Simulation summary

- CaGe6N8(301) surface [Imm2, No. 44]: r²SCAN surface energy 1.47 J/m2